Calculated properties

| Compound | Symmetry | Method | B_0 [GPa] |
|---|---|---|---|
| BaCuGe3 | I4mm | GGA-PBEsol | 70 |
| cubic PbRhTa | F4̄3m | LDA | 179 |
| tetragonal CGa₄O₄ | I4̄ | HISS | 127 |
| chalcopyrite CdP₂Sn | - | GGA-PBEsol | 65 |
| rhombohedral IrNi₃Sc₂ | R3̄m | SevenNet-0 (machine-learned potential) | 140 |
| rhombohedral ordered Sc₀.₆In₀.₄N | R3̄m | PET-OMAD-S (machine-learned potential) | 190 |
| orthorhombic As₃In₅S₃ | Pmm2 | GGA-PBEsol | 32 |
| rhombohedral Pd₃Pt₅ | R3̄m | GGA-PBEsol | 259 |